Calculated properties

Formula	Symmetry	System	Method	Result
K4CdP2 (potassium cadmium phosphide)	R-3m, rhombohedral	-	SevenNet-l3i5 (machine-learned potential)	volume 36.6 Å³/atom
InGa3PAs3	Pm, monoclinic	-2.25% [010] uniaxial strain, lateral dimensions fixed	revTPSS	calculated smallest direct gap 0.360 eV
RbKLa2S4	C2/m	on the lattice of RbKHo2S4	DFT-PBE	calculated smallest direct gap 2.451 eV
Ge11Sn3	Cm, monoclinic	-	DFT-PBE	density of states within about 0.4 eV of the Fermi level 0.061 states/eV per atom